DFT results

According to LDA, Zr substituting for Ti (site 2 of 2) in Ti2NbVO8 in P1 (1 in 6) (remark: doubtful: the moment doesn't fit the electron count, so bands are partly filled on this k-mesh) has a total spin moment per cell of 5.77 μ_B and a maximum spin magnetic moment on a single atom of 1.115 μ_B.
At the PBE level, the point defect V_N⁰ (site 5 of 8) in ordered Ge₁.₅Si₁.₅N₄ in Pm (28-atom cell) (remark: doubtful) shows a total spin moment per cell of 0.167 μ_B and a maximum spin magnetic moment on a single atom of 0.024 μ_B.
According to revPBE+D3(BJ), the point defect Br_Se (next to 3 Ga) in ordered In₀.₅Ga₀.₅Se in P6₃mc (under -1.5% of biaxial strain in the (0001) plane, 6.25% Br) (remark: doubtful) has a total spin moment per cell of 0.381 μ_B and a maximum spin magnetic moment on a single atom of 0.028 μ_B.
At the HSEsol level, the point defect C_N (next to 3 Al) in aluminum vanadium nitride Al₃V₃N₈ in R3 (6.25% C) shows a total spin moment per cell of 1 μ_B and a maximum spin magnetic moment on a single atom of 0.271 μ_B.
According to PBE, the point defect Cd_Mn in manganese sulfide (MnS) in R3̄m (1 in 14) has a total spin moment per cell of 5 μ_B and a maximum spin magnetic moment on a single atom of 4.074 μ_B.
According to PBE+D3(BJ), the point defect Se_Cl in chloromagnesite (magnesium chloride) (under +2% of biaxial strain in the (0001) plane, 3.12% Se) has a total spin moment per cell of 0.998 μ_B and a maximum spin magnetic moment on a single atom of 0.477 μ_B.
At the PBE level, the point defect Ti_Ba⁰ in tetragonal barium titanate (40-atom cell) (remark: doubtful: the moment doesn't fit the electron count, so bands are partly filled on this k-mesh) shows a total spin moment per cell of 1.106 μ_B and a maximum spin magnetic moment on a single atom of 0.560 μ_B.
At the PBE level, the point defect Hᵢ⁰ in scandium indium aluminum nitride ScInAlN₃ in P3m1 (24-atom cell) (remark: doubtful) shows a total spin moment per cell of 0.112 μ_B and a maximum spin magnetic moment on a single atom of 0.016 μ_B.
According to r2SCAN, the point defect Brᵢ⁰ in CaH₁₂O₆Br₂ in P321 (42-atom cell) has a total spin moment per cell of 1 μ_B and a maximum spin magnetic moment on a single atom of 0.374 μ_B.
According to revPBE, Bi substituting for W (site 3 of 4) in W4Se7Te in Pm (25% Bi) (remark: doubtful) has a total spin moment per cell of 0.004 μ_B and a maximum spin magnetic moment on a single atom of 0.001 μ_B.
According to PBEsol, the point defect N_O (site 1 of 3) in hedenbergite (FeCaSi₂O₆) (8.33% N) has a total spin moment per cell of 9.001 μ_B and a maximum spin magnetic moment on a single atom of 3.801 μ_B.
According to r²SCAN+rVV10, the point defect O_F in ordered Sr₀.₂₅Ca₀.₇₅F₂ in Pm3̄m (12.5% O) has a total spin moment per cell of 1 μ_B and a maximum spin magnetic moment on a single atom of 0.728 μ_B.
At the PBE level, the point defect V_O⁰ (site 4 of 4) in hafnium tungsten oxide HfWO₅ in Pmma (28-atom cell) (remark: doubtful) shows a total spin moment per cell of 0.166 μ_B and a maximum spin magnetic moment on a single atom of 0.033 μ_B.
At the WC level, the point defect Se_N (site 3 of 4) in GeSi₂N₄ in P2₁/m (1 in 16) shows a total spin moment per cell of 0.996 μ_B and a maximum spin magnetic moment on a single atom of 0.338 μ_B.
At the LDA level, the point defect P_Se (site 3 of 3) in ordered Sn₀.₅Ge₀.₅S₀.₅Se₁.₅ in P3m1 (1 in 12) shows a total spin moment per cell of 0.913 μ_B and a maximum spin magnetic moment on a single atom of 0.183 μ_B.
According to r²SCAN+D3(BJ), the point defect V_Mg⁰ (site 1 of 2) in magnesium zinc oxide MgZn₂O₃ in R3 (24-atom cell) has a total spin moment per cell of 1.995 μ_B and a maximum spin magnetic moment on a single atom of 0.333 μ_B.
According to r2SCAN, the point defect S_In⁰ (4-fold site) in In₂CS in P3m1 (36-atom cell) has a total spin moment per cell of 1 μ_B and a maximum spin magnetic moment on a single atom of 0.141 μ_B.
According to r²SCAN+rVV10, the point defect Pbᵢ⁰ in clausthalite (lead selenide) (32-atom cell) (remark: doubtful) has a total spin moment per cell of 0.500 μ_B and a maximum spin magnetic moment on a single atom of 0.038 μ_B.
At the PBEsol level, the point defect Sb_Se (site 1 of 4) in Cd₃Se₂Te in P3m1 (8.33% Sb) (remark: doubtful: the moment doesn't fit the electron count, so bands are partly filled on this k-mesh) shows a total spin moment per cell of 0.530 μ_B and a maximum spin magnetic moment on a single atom of 0.069 μ_B.
According to PBE, the point defect Fe_Ga in β-gallium nitride (1 in 16) has a total spin moment per cell of 5 μ_B and a maximum spin magnetic moment on a single atom of 3.842 μ_B.
According to PBEsol, N substituting for O (site 1 of 3) in Ta2O5 in Cmmm (10% N) has a total spin moment per cell of 1 μ_B and a maximum spin magnetic moment on a single atom of 0.510 μ_B.
According to PBE0, a neutral Sb vacancy (site 3 of 6) in GaAl5Sb6 in Pm (24-atom cell) (remark: doubtful) has a total spin moment per cell of 0.000 μ_B and a maximum spin magnetic moment on a single atom of 0.000 μ_B.
At the r2SCAN level, the point defect V_N⁰ (site 2 of 8) in ordered Ge₀.₅Si₂.₅N₄ in Pm (28-atom cell) shows a total spin moment per cell of 1 μ_B and a maximum spin magnetic moment on a single atom of 0.226 μ_B.
According to PBEsol+D3(BJ), the point defect V_Ga⁰ (site 2 of 3) in ordered Ga₀.₇₅Al₀.₂₅P₀.₇₅As₀.₂₅ in R3m (32-atom cell) (remark: doubtful) has a total spin moment per cell of 0.049 μ_B and a maximum spin magnetic moment on a single atom of 0.009 μ_B.
At the PBE level, a neutral Ti vacancy in SrCaTi2O6 in I-42m (40-atom cell) shows a total spin moment per cell of 4 μ_B and a maximum spin magnetic moment on a single atom of 0.363 μ_B.
According to PBEsol, the point defect N_Br⁰ in ZnN₄H₈Br₂ in C2/m (30-atom cell) has a total spin moment per cell of 1.999 μ_B and a maximum spin magnetic moment on a single atom of 1.184 μ_B.
At the PBE+U level, the point defect Liᵢ⁰ in weberite-type AlNiNa₂F₇ (44-atom cell) (remark: doubtful: the moment doesn't fit the electron count, so bands are partly filled on this k-mesh) shows a total spin moment per cell of 7.108 μ_B and a maximum spin magnetic moment on a single atom of 1.655 μ_B.
According to PBEsol, a neutral Ba vacancy in Ba2ZrTiO6 in Fm-3m (30-atom cell) (remark: doubtful: the moment doesn't fit the electron count, so bands are partly filled on this k-mesh) has a total spin moment per cell of 1.336 μ_B and a maximum spin magnetic moment on a single atom of 0.147 μ_B.
At the r2SCAN level, the point defect Bi_Sn in SnGe₂O₆ in C2/c (1 in 4) shows a total spin moment per cell of 1 μ_B and a maximum spin magnetic moment on a single atom of 0.185 μ_B.
According to LDA, the point defect Pb_Al in ordered Ga₀.₇₅Al₀.₂₅N in Pm (1 in 4) has a total spin moment per cell of 0.926 μ_B and a maximum spin magnetic moment on a single atom of 0.183 μ_B.
According to WC, the point defect Fe_Ge (site 2 of 2) in SnGe₂N₄ in Cc (25% Fe) has a total spin moment per cell of 4 μ_B and a maximum spin magnetic moment on a single atom of 3.233 μ_B.
At the r²SCAN+D3(BJ) level, the point defect P_S (site 2 of 3) in SnSSe in P3m1 (1 in 12) (remark: doubtful) shows a total spin moment per cell of 1 μ_B and a maximum spin magnetic moment on a single atom of 0.358 μ_B.